First-principles data

r2SCAN predicts that rock-salt InN in Fm-3m has a polycrystalline shear modulus in the Voigt-Reuss-Hill approximation of 110.0 GPa, an isotropic Young's modulus in the Voigt–Reuss–Hill (VRH) scheme of 275.7 GPa, a second-order elastic constant C<sub>11</sub> of 294.2 GPa, a second-order elastic constant C<sub>12</sub> of 132.4 GPa and a second-order elastic constant C<sub>44</sub> of 135.1 GPa. MACE-MPA-0 (machine-learned potential) gives Ag3 Al1 Co4 in No. 8 a polycrystalline shear modulus in the Voigt-Reuss-Hill approximation of 38.51 GPa, an isotropic Young's modulus in the Voigt–Reuss–Hill (VRH) scheme of 103.9 GPa, an isotropic Poisson ratio (VRH) of 0.349, a polycrystalline P-wave velocity of 4.366 km/s, a v<sub>t</sub> (polycrystal) of 2.104 km/s and an elastic-constant Debye temperature T<sub>D</sub> of 292.2 K.